DFT results

Be substituting for Pt in 1T-PtS2 (1 in 9) was studied in vdW-DF3-opt1, where its ΔE_sub equals 0.56 eV.
Vanadium substituting for Cu in Cu2HgSnTe4 in I-42m (1 in 8) was studied in r2SCAN+D3(BJ)-ATM (remark: doubtful), where its ΔE_sub equals 0.53 eV.
Within SOGGA, Hg substituting for Ag (3-fold site) in Ag2BiO3 in Pnn2 (1 in 8) (remark: doubtful: it includes the strain energy of another functional's geometry) is found to have a ΔE_sub of 0.00 eV.
Within PBEsol, Si substituting for B in a sheet of BSe (1 in 32) is found to have a ΔE_sub of 2.10 eV.
Au substituting for Ag in AgC4N3 in Ima2 (1 in 6) was studied in HSE06+D3(BJ) (remark: doubtful: it includes the strain energy of another functional's geometry), where its ΔE_sub equals 0.74 eV.
Within r2SCAN, Mo substituting for Ta (site 2 of 4) in Ta4Nb4AsP7 in Cm (1 in 8) is found to have a ΔE_sub of 0.75 eV.
Within HSE06, Sn substituting for Si (site 1 of 2) in Hf5Si4 in P41212 (1 in 16) (remark: doubtful: it includes the strain energy of another functional's geometry) is found to have a ΔE_sub of 1.66 eV.
Within r2SCAN, K substituting for Sc in rock-salt ScS in Fm-3m (1 in 16) (remark: doubtful) is found to have a ΔE_sub of 1.40 eV.
Cd substituting for Sn in Zr5Sn3P in P63/mcm (1 in 12) was studied in r2SCAN+rVV10, where its ΔE_sub equals 1.64 eV.
Se substituting for Bi in Y4Sb3Bi in Pm-3m (1 in 4) was studied in PBEsol (remark: doubtful), where its ΔE_sub equals -2.00 eV.
As substituting for N (site 2 of 3) in Ba2VN3 in Cmce (1 in 12) was studied in HSE06, where its ΔE_sub equals 0.78 eV.
Vanadium substituting for Ti in TiCu2 in Fd-3m (1 in 8) was studied in HSE06 (remark: doubtful), where its ΔE_sub equals 0.07 eV.
Within HSE06, Zn substituting for Mg (site 1 of 3) in Mg3Cd3S4Te2 in Cm (1 in 9) is found to have a ΔE_sub of 1.31 eV.
Lu substituting for Bi in Bi2Si3O9 in P63/m (1 in 4) was studied in PBEsol, where its ΔE_sub equals -5.30 eV.
Within PBEsol, Rb substituting for K in K2ScRuO6 in Fm-3m (1 in 8) is found to have a ΔE_sub of 0.27 eV.
Within LDA, Ge substituting for In in InAlP2 in I-42d (1 in 8) (remark: doubtful: it includes the strain energy of another functional's geometry) is found to have a ΔE_sub of 1.11 eV.
Ge substituting for C (next to 4 W) in W2TiSiC4 in P3m1 (1 in 16) was studied in SG4 (remark: doubtful: it includes the strain energy of another functional's geometry), where its ΔE_sub equals 1.69 eV.
Bi substituting for S (site 2 of 3) in TiS3 in P21/m (1 in 24) was studied in LDA (remark: doubtful: it includes the strain energy of another functional's geometry), where its ΔE_sub equals 1.66 eV.
Within r2SCAN+D3(BJ), B substituting for Cu in SrCu2O2 in I41/amd (1 in 12) is found to have a ΔE_sub of -0.49 eV.
B substituting for S in Zr5Pb3S in P63/mcm (1 in 4) was studied in r2SCAN, where its ΔE_sub equals 1.93 eV.
Within HSE06, Au substituting for Zn in chalcopyrite ZnSnAs2 in I-42d (1 in 8) (remark: doubtful: it includes the strain energy of another functional's geometry) is found to have a ΔE_sub of 1.44 eV.
Sn substituting for Al (10-fold site) in NiAl5 in I4/mcm (1 in 40) was studied in HSE06, where its ΔE_sub equals 1.15 eV.
Within r2SCAN, Pt substituting for Pd (site 2 of 4) in Pd9Ni2Te in P4/mmm (1 in 18) (remark: doubtful: the cells may be in different spin or electronic states, so their differences needn't come from the stated change) is found to have a ΔE_sub of -0.46 eV.
Within PET-OMat-S (machine-learned potential), Co substituting for Si in Nb5Si3 in P63/mcm (1 in 12) is found to have a ΔE_sub of 1.38 eV.